Relaxed structures from a DFT study of Ti on Ga's site next to interstitial H in Ga2O3 (C2/m); at a 6-fold site of Ga

They can include metastable forms, forms that only their symmetry keeps from distorting, and reference structures, such as a clean host or a free molecule. Many lattices were held, and may come from another functional. Learned potentials proposed many of the starting structures, and made any amorphous part.

A supercell with the defect (31 Ga, 1 H, 48 O and 1 Ti atoms, charge +1, net moment 1 μB), relaxed in r2SCAN:
81
Lattice="-7.5171 -1.5199 5.6388 -6.1283 7.5996 -0.0022 -4.7395 -7.5996 -5.6432" pbc="T T T"
O -8.844 -3.017 -5.268
Ga -6.932 -6.063 -4.612
Ga -6.94 -3.035 -4.582
O -5.035 -6.084 -4.272
O -11.18 -1.516 -4.266
Ga -4.032 -4.571 -3.973
Ga -10.194 -3.039 -3.97
Ga -10.166 -0.003 -3.988
O -7.34 -7.601 -3.485
O -7.307 -4.561 -3.446
O -7.316 -1.522 -3.436
O -9.661 -6.07 -2.213
O -9.668 -3.03 -2.216
O -3.558 -1.596 -2.228
O -9.665 -0.004 -2.222
O -9.669 3.005 -2.205
Ga -6.836 -4.567 -1.668
Ga -12.964 -3.026 -1.656
Ga -6.836 -1.534 -1.672
Ga -12.988 0.001 -1.714
Ga -6.88 1.531 -1.672
O -11.93 -4.526 -1.384
O -5.834 -3.05 -1.38
O -11.969 -1.502 -1.383
O -5.834 0.018 -1.423
O -11.971 1.504 -1.394
O -5.836 3.028 -1.408
Ga -10.024 -7.589 -1.051
Ga -10.026 -4.545 -1.058
Ga -10.045 -1.52 -1.072
Ga -10.061 1.499 -1.061
Ga -3.923 -3.089 -1.046
Ti -3.929 -0.05 -1.042
O -8.164 -4.546 -0.354
O -8.15 -1.508 -0.35
O -14.28 -0.002 -0.357
O -2.02 0.036 -0.393
O -14.293 -3.046 -0.348
O -8.165 1.509 -0.325
O -8.159 4.545 -0.344
O -10.225 -6.072 0.343
O -10.212 -3.018 0.337
O -4.088 -1.577 0.348
O -16.353 -1.52 0.341
O -10.219 -0.004 0.319
O -4.094 1.596 0.313
O -10.227 3.007 0.364
Ga -8.334 -3.031 1.049
Ga -14.487 -1.528 1.043
Ga -8.292 -0.013 1.026
Ga -14.496 1.539 1.039
Ga -8.334 6.048 1.049
Ga -8.354 3.017 1.069
O -12.55 -4.578 1.357
O -6.429 -3.027 1.387
O -12.575 -1.555 1.397
O -6.386 0.007 1.355
O -12.593 1.554 1.353
O -6.442 3.029 1.384
Ga -11.668 0.004 1.452
Ga -11.537 -3.071 1.64
Ga -5.409 -1.523 1.67
Ga -5.398 1.534 1.659
Ga -11.565 3.052 1.672
O -8.716 -4.545 2.204
O -8.697 -1.498 2.214
O -14.833 0.004 2.19
O -8.709 4.539 2.216
O -8.735 1.457 2.26
H -10.085 0.406 3.03
O -10.997 0.121 3.263
O -11.086 3.048 3.444
O -11.053 6.087 3.434
Ga -8.16 -1.523 3.975
Ga -8.146 1.546 4.021
Ga -14.361 3.039 3.971
O -7.184 0.005 4.266
O -13.34 4.544 4.267
Ga -11.431 4.579 4.591
Ga -11.487 1.611 4.673
O -9.551 1.52 5.26

A supercell with the defect (31 Ga, 1 H, 48 O and 1 Ti atoms, charge +1, net moment 1 μB), relaxed in HSE06:
81
Lattice="-7.5171 -1.5199 5.6388 -6.1283 7.5996 -0.0022 -4.7395 -7.5996 -5.6432" pbc="T T T"
O -8.843 -3.019 -5.258
Ga -6.927 -6.063 -4.607
Ga -6.935 -3.035 -4.579
O -5.028 -6.083 -4.276
O -11.175 -1.517 -4.271
Ga -4.037 -4.57 -3.978
Ga -10.2 -3.039 -3.973
Ga -10.172 -0.003 -3.992
O -7.316 -7.602 -3.481
O -7.285 -4.561 -3.444
O -7.291 -1.524 -3.434
O -9.684 -6.067 -2.215
O -9.697 -3.03 -2.217
O -3.579 -1.592 -2.23
O -9.689 -0.005 -2.226
O -9.694 3.007 -2.208
Ga -6.831 -4.566 -1.666
Ga -12.959 -3.03 -1.653
Ga -6.829 -1.532 -1.67
Ga -12.982 0 -1.709
Ga -6.872 1.529 -1.672
O -11.938 -4.531 -1.376
O -5.839 -3.049 -1.374
O -11.975 -1.505 -1.382
O -5.837 0.019 -1.421
O -11.978 1.506 -1.393
O -5.839 3.028 -1.4
Ga -10.026 -7.587 -1.054
Ga -10.03 -4.544 -1.058
Ga -3.924 -3.087 -1.05
Ga -10.049 -1.519 -1.075
Ga -10.065 1.5 -1.067
Ti -3.927 -0.05 -1.032
O -8.167 -4.546 -0.364
O -14.297 -3.047 -0.358
O -8.152 -1.507 -0.36
O -14.284 -0.003 -0.368
O -2.019 0.038 -0.402
O -8.162 4.546 -0.353
O -8.167 1.509 -0.338
O -10.21 -3.018 0.349
O -10.221 -0.003 0.32
O -4.093 1.595 0.323
O -10.221 -6.072 0.353
O -4.085 -1.573 0.362
O -16.35 -1.522 0.351
O -10.225 3.01 0.372
Ga -14.486 -1.528 1.045
Ga -8.291 -0.014 1.023
Ga -14.492 1.539 1.042
Ga -8.331 -3.032 1.05
Ga -8.352 3.015 1.067
Ga -8.332 6.044 1.057
O -12.586 1.552 1.346
O -12.545 -4.576 1.353
O -6.423 -3.03 1.384
O -12.568 -1.552 1.385
Ga -11.668 0.004 1.446
O -6.382 0.008 1.351
O -6.438 3.03 1.378
Ga -11.543 -3.068 1.64
Ga -5.418 -1.523 1.668
Ga -5.407 1.535 1.659
Ga -11.568 3.05 1.671
O -8.69 -4.546 2.208
O -8.673 -1.498 2.213
O -14.811 0.004 2.191
O -8.687 4.536 2.219
O -8.718 1.455 2.259
H -10.094 0.394 3.036
O -11.005 0.116 3.257
O -11.109 3.047 3.445
O -11.079 6.089 3.432
Ga -8.155 -1.522 3.976
Ga -8.145 1.542 4.021
Ga -14.353 3.04 3.975
O -7.188 0.006 4.27
O -13.344 4.547 4.272
Ga -11.433 4.582 4.589
Ga -11.49 1.616 4.681
O -9.554 1.518 5.253

A supercell with the defect (31 Ga, 1 H, 48 O and 1 Ti atoms, charge +1, net moment 1 μB), relaxed in PBEsol:
81
Lattice="-7.5171 -1.5199 5.6388 -6.1283 7.5996 -0.0022 -4.7395 -7.5996 -5.6432" pbc="T T T"
O -8.847 -3.018 -5.267
Ga -6.932 -6.063 -4.606
Ga -6.938 -3.036 -4.577
O -5.033 -6.085 -4.271
O -11.18 -1.518 -4.266
Ga -4.031 -4.573 -3.972
Ga -10.199 -3.043 -3.971
Ga -10.168 -0.005 -3.988
O -7.346 -7.602 -3.485
O -7.317 -4.563 -3.444
O -7.317 -1.522 -3.433
O -9.653 -6.071 -2.215
O -9.666 -3.033 -2.219
O -3.565 -1.58 -2.221
O -9.66 -0.006 -2.223
O -9.659 3.003 -2.205
Ga -6.837 -4.567 -1.669
Ga -12.967 -3.028 -1.658
Ga -6.828 -1.529 -1.672
Ga -12.987 0 -1.713
Ga -6.879 1.53 -1.668
O -11.933 -4.529 -1.386
O -5.836 -3.05 -1.383
O -11.973 -1.505 -1.386
O -5.819 0.024 -1.42
O -11.975 1.505 -1.395
O -5.842 3.03 -1.406
Ga -10.022 -7.591 -1.056
Ga -10.027 -4.547 -1.063
Ga -10.047 -1.522 -1.078
Ti -3.915 -0.048 -1.051
Ga -10.065 1.496 -1.065
Ga -3.926 -3.093 -1.049
O -8.163 -4.547 -0.353
O -8.146 -1.509 -0.354
O -14.28 -0.003 -0.354
O -2.022 0.039 -0.395
O -14.293 -3.049 -0.346
O -8.165 1.506 -0.318
O -8.163 4.549 -0.343
O -10.225 -6.073 0.341
O -10.211 -3.019 0.335
O -4.09 -1.557 0.335
O -16.353 -1.522 0.34
O -10.222 -0.008 0.316
O -4.096 1.585 0.304
O -10.228 3.004 0.365
Ga -8.328 -3.035 1.046
Ga -14.487 -1.529 1.046
Ga -8.295 -0.021 1.029
Ga -14.495 1.536 1.045
Ga -8.359 3.013 1.073
Ga -8.334 6.048 1.052
O -12.545 -4.577 1.363
O -6.42 -3.027 1.384
O -12.573 -1.555 1.399
O -6.388 0.007 1.358
O -12.591 1.551 1.355
O -6.447 3.023 1.389
Ga -11.665 0.001 1.46
Ga -11.535 -3.069 1.639
Ga -5.408 -1.52 1.669
Ga -5.398 1.531 1.657
Ga -11.567 3.049 1.676
O -8.723 -4.545 2.204
O -8.7 -1.508 2.208
O -14.838 0.001 2.195
O -8.721 4.538 2.214
O -8.767 1.44 2.276
H -10.068 0.484 2.997
O -10.974 0.128 3.264
O -11.081 3.048 3.446
O -11.044 6.086 3.432
Ga -8.162 -1.522 3.969
Ga -8.145 1.541 4.032
Ga -14.361 3.041 3.97
O -7.183 0.002 4.266
O -13.343 4.547 4.267
Ga -11.433 4.58 4.589
Ga -11.49 1.61 4.671
O -9.55 1.521 5.271

A supercell with the defect (31 Ga, 1 H, 48 O and 1 Ti atoms, charge +1, net moment 1 μB), relaxed in RPBE:
81
Lattice="-7.5171 -1.5199 5.6388 -6.1283 7.5996 -0.0022 -4.7395 -7.5996 -5.6432" pbc="T T T"
O -8.856 -3.014 -5.28
Ga -6.942 -6.064 -4.604
Ga -6.947 -3.038 -4.571
O -5.041 -6.085 -4.257
O -11.188 -1.515 -4.25
Ga -4.025 -4.574 -3.967
Ga -10.193 -3.041 -3.969
Ga -10.161 -0.004 -3.982
O -7.397 -7.601 -3.483
O -7.365 -4.564 -3.44
O -7.368 -1.524 -3.427
O -9.604 -6.072 -2.219
O -9.615 -3.03 -2.226
O -3.508 -1.588 -2.23
O -9.611 -0.004 -2.227
O -9.611 3.003 -2.209
Ga -6.842 -4.568 -1.674
Ga -12.972 -3.023 -1.662
Ga -6.836 -1.532 -1.674
Ga -12.997 0.001 -1.72
Ga -6.888 1.529 -1.671
O -11.923 -4.522 -1.401
O -5.827 -3.051 -1.396
O -11.965 -1.5 -1.394
O -5.823 0.021 -1.426
O -11.967 1.504 -1.408
O -5.837 3.029 -1.423
Ga -10.012 -7.592 -1.061
Ga -10.015 -4.545 -1.07
Ga -3.915 -3.089 -1.056
Ga -10.037 -1.521 -1.084
Ti -3.916 -0.043 -1.063
Ga -10.055 1.498 -1.068
O -2.014 0.034 -0.383
O -8.152 -4.546 -0.341
O -14.282 -3.049 -0.334
O -8.137 -1.51 -0.339
O -14.266 -0.004 -0.34
O -8.156 1.507 -0.305
O -8.15 4.544 -0.329
O -10.237 -6.073 0.328
O -10.221 -3.018 0.322
O -4.101 -1.567 0.324
O -16.364 -1.521 0.329
O -10.228 -0.008 0.312
O -4.106 1.588 0.292
O -10.238 3.003 0.354
Ga -8.298 -0.02 1.041
Ga -8.338 -3.032 1.056
Ga -14.496 -1.531 1.055
Ga -14.506 1.536 1.051
Ga -8.364 3.015 1.082
Ga -8.344 6.052 1.052
O -12.552 -4.579 1.374
O -6.43 -3.025 1.401
O -12.583 -1.562 1.423
O -6.39 0.006 1.373
O -12.601 1.554 1.37
O -6.449 3.024 1.401
Ga -11.672 -0.001 1.453
Ga -11.525 -3.073 1.645
Ga -5.397 -1.521 1.673
Ga -5.388 1.532 1.662
Ga -11.562 3.052 1.677
O -8.772 -4.545 2.208
O -8.75 -1.506 2.22
O -14.887 0 2.198
O -8.766 4.541 2.22
O -8.787 1.446 2.281
H -10.067 0.478 2.99
O -10.962 0.127 3.257
O -11.032 3.046 3.437
O -10.993 6.085 3.428
Ga -8.166 -1.524 3.969
Ga -8.143 1.545 4.031
Ga -14.37 3.04 3.966
O -7.175 0.001 4.252
O -13.335 4.543 4.254
Ga -11.422 4.577 4.581
Ga -11.484 1.609 4.658
O -9.541 1.521 5.277
